Calculated properties

| formula | symmetry | case | functional | remark | result | measured |
|---|---|---|---|---|---|---|
| In3AlN4 | P3m1 | C substituting for N (site 3 of 4), 25% C | DFT-PBEsol | - | lattice constant a 3.402 Å; lattice constant c 11.50 Å; mean distance from the doped site to its 4 nearest neighbours 2.187 Å; change in volume per atom 1.413 % | - |
| NaZnSb | P4/nmm | Ga substituting for Zn, 1 in 8 | DFT-PBE | - | density of states within about 0.4 eV of the Fermi level 0.102 states/eV per atom | - |
| CuPt-ordered In0.5Ga0.5Sb | - | (11-20) slab, 6.7-Å-thick slab | DFT-PBEsol | - | mean distance to the nearest neighbour 2.693 Å; distance between the film's outermost nuclei 5.164 Å; shortest distance between two atoms 2.634 Å | - |
| GeIn2Te4 | - | neutral point defect V_In in a sheet, 28-atom cell, chemical potentials of the pure elements | DFT-PBEsol | - | formation energy 2.0 eV | - |
| InGa4Al3SbAs7 | Pm | - | PET-OMat-S (machine-learned potential) | - | bulk modulus 57 GPa | - |
| NiFe | Cmmm, no. 65 | (0 1 0) slab, 16.1-Å-thick slab | MEAM (force field) | - | surface energy 2.1 J/m² | - |
| MoSeS | P-3m1, no. 164 | neutral point defect V_Mo (next to 6 Se), 36 atoms/cell | r²SCAN+D3(BJ) | doubtful: the moment doesn't fit the electron count, so bands are partly filled on this k-mesh | net spin moment of the cell 0.760 μB; largest spin moment on one atom 0.092 μB | - |
| Sr3VRuO7 | I4mm, no. 107 | neutral point defect H_i, 24-atom cell, chemical potentials of the pure elements | DFT-PBE | - | formation energy 1.5 eV | - |
| CdNiO2 | R-3m, no. 166 | neutral point defect V_O, 32-atom cell, chemical potentials of the pure elements | DFT-PBEsol | - | formation energy 2.5 eV | - |
| Ti3WCN | Imm2, no. 44 | neutral point defect H_i, 30-atom cell, chemical potentials of the pure elements | DFT (LDA) | doubtful: it includes the strain energy of another functional's geometry | formation energy -1.0 eV | - |
| MoGeSi | I4mm, no. 107 | - | DFT (LDA) | - | density of states within about 0.4 eV of the Fermi level 0.175 states/eV per atom | - |
| TiSi | Cmmm, no. 65 | (0 1 0) slab, 4.1-Å-thick slab | DFT-PBEsol | - | work function 3.7 eV | - |
| In2O3 | Pbcn | (010) surface, 8.3 Å film | DFT-r2SCAN | - | electron affinity 5.7 eV | In2O3 (Ia-3): electron affinity = 4.5 eV |
| bcc Mo | - | (1 1 0) slab, 6.7-Å-thick slab | LDA (VWN) | doubtful: it includes the strain energy of another functional's geometry | surface energy 3.4 J/m² | Mo (Im-3m): mean surface energy = 1.96 J/m² (at melting point) |
| Co2ZrSi2 | I4/mmm, no. 139 | - | DFT-PBE | - | density of states within about 0.4 eV of the Fermi level 0.573 states/eV per atom | - |
| ordered Zr0.25Ti0.75O2 | Pm, no. 6 | neutral point defect V_O (site 5 of 8), 24 atoms/cell | DFT-PBEsol | - | mean outward shift of the defect site's first shell of neighbours -0.041 Å; largest shift of a host atom 0.358 Å | - |